First-principles data

crystal	space group	method	remark	E_mix (ref. Y₂OsNiGe₄ and Y₂OsNiSi₄, both Amm2) [meV/atom]
Ge₇Ni₂Os₂SiY₄	Cm	HSEsol	doubtful: it includes the strain energy of another functional's geometry	-11.59